formula; space group; case; theory; result
Cs2CuF6; I4/mmm; (101) surface, ending in Cs over 3 F, from the bulk band edges; hybrid DFT (HSE06); electron affinity 6.66 eV
YAgHfS₄; Imma; (011)-oriented surface, terminated by a half layer of Y, with Ag beneath, from the bulk band edges; DFT (r2SCAN); ionization energy 4.25 eV